Computed values

Within r2SCAN meta-GGA, CaCu2Al4 (Pnma) is found to have a closest Cu–Al contact distance of 2.42 Å and a closest Ca–Cu contact distance of 3.16 Å.
Within r2SCAN meta-GGA, VCoGa (P63/mmc) is found to have a closest Co–Ga contact distance of 2.39 Å and a shortest V–V distance of 2.46 Å.
Within r2SCAN+rVV10, C14H8N2O9Ru3 (P-1) is found to have a closest H–C contact distance of 1.08 Å, a closest C–O contact distance of 1.14 Å, a closest N–C contact distance of 1.34 Å, a closest H–Ru contact distance of 1.79 Å and a closest Ru–C contact distance of 1.87 Å.
Ca5SnTe6 (C2/m) was studied in r2SCAN+rVV10, where its closest Ca–Te contact distance equals 3.17 Å and its closest Sn–Te contact distance equals 3.18 Å.
PtInGe (R-3m) was studied in r2SCAN meta-GGA, where its closest Pt–Ge contact distance equals 2.54 Å and its closest Pt–In contact distance equals 2.76 Å.
Within r2SCAN+rVV10, Fr2PoBr2Cl4 (I4/mmm) is found to have a closest Po–Cl contact distance of 2.61 Å, a closest Po–Br contact distance of 2.76 Å and a closest Fr–Cl contact distance of 3.78 Å.
Within r2SCAN+rVV10, Hg6As2Br2Cl (P-1) is found to have a shortest As–As distance of 2.46 Å, a closest Hg–As contact distance of 2.51 Å, a closest Hg–Br contact distance of 2.57 Å, a shortest Hg–Hg distance of 2.79 Å and a closest Hg–Cl contact distance of 2.85 Å.
Mn12O17F7 (P1) was studied in r2SCAN+U, where its closest Mn–O contact distance equals 1.82 Å and its closest Mn–F contact distance equals 1.95 Å.
C5H9NO2PbS (P21) was studied in r2SCAN+rVV10, where its closest N–H contact distance equals 1.03 Å, its closest H–C contact distance equals 1.09 Å, its closest C–O contact distance equals 1.24 Å, its shortest C–C distance equals 1.52 Å, its closest C–S contact distance equals 1.86 Å and its closest N–Pb contact distance equals 2.47 Å.
Within r2SCAN+rVV10, Rb2SnI2Br2 (I4/mmm) is found to have a closest Sn–Br contact distance of 2.86 Å, a closest Sn–I contact distance of 3.14 Å and a closest Rb–I contact distance of 3.61 Å.
Within r2SCAN+rVV10, BaLaAuS3 (Pnma) is found to have a closest Au–S contact distance of 2.49 Å, a closest La–S contact distance of 2.88 Å and a closest Ba–S contact distance of 3.12 Å.
Within r2SCAN meta-GGA, calcite-type ytterbium borate is found to have a closest B–O contact distance of 1.38 Å and a closest Yb–O contact distance of 2.25 Å.
Li3PrP2 (P-3m1) was studied in r2SCAN meta-GGA, where its closest Li–P contact distance equals 2.52 Å, its shortest Li–Li distance equals 2.61 Å and its closest Pr–P contact distance equals 3.01 Å.
PbOs2O2Cl6 (Immm) was studied in r2SCAN+rVV10, where its closest Os–O contact distance equals 1.85 Å, its closest Os–Cl contact distance equals 2.38 Å and its closest Pb–Cl contact distance equals 3.01 Å.
VSe3 (P21/m) was studied in r2SCAN+rVV10, where its shortest Se–Se distance equals 2.28 Å and its closest V–Se contact distance equals 2.54 Å.
Within r2SCAN meta-GGA, ZnGa3Al4 (Pmna) is found to have a closest Ga–Al contact distance of 2.80 Å, a closest Zn–Ga contact distance of 2.82 Å and a shortest Al–Al distance of 2.83 Å.
Within r2SCAN+rVV10, ReH2Br6 (P21/c) is found to have a closest H–Br contact distance of 1.68 Å and a closest Re–Br contact distance of 2.46 Å.
Within r2SCAN+rVV10, ZrN2I4 (P-1) is found to have a shortest N–N distance of 1.10 Å and a closest Zr–I contact distance of 2.77 Å.
LiCrP2S7 (C2) was studied in r2SCAN+rVV10, where its closest P–S contact distance equals 2.01 Å, its closest Cr–S contact distance equals 2.39 Å and its closest Li–S contact distance equals 2.44 Å.
Mg3Ag5 (Cmmm) was studied in r2SCAN meta-GGA, where its closest Mg–Ag contact distance equals 2.78 Å and its shortest Ag–Ag distance equals 2.85 Å.
Within r2SCAN meta-GGA, KLiCrSe3 (P21/m) is found to have a closest Li–Se contact distance of 2.41 Å, a closest Cr–Se contact distance of 2.53 Å and a closest K–Se contact distance of 3.28 Å.
Within r2SCAN meta-GGA, Ti4Ir7Ge6 (Im-3m) is found to have a closest Ir–Ge contact distance of 2.49 Å and a closest Ti–Ir contact distance of 2.83 Å.
Within r2SCAN meta-GGA, Y2CoSi3 (P6/mmm) is found to have a closest Co–Si contact distance of 2.21 Å and a closest Y–Si contact distance of 3.03 Å.
KLiMnSe2 (I-4m2) was studied in r2SCAN meta-GGA, where its closest Li–Se contact distance equals 2.54 Å, its closest Mn–Se contact distance equals 2.54 Å and its closest K–Se contact distance equals 3.57 Å.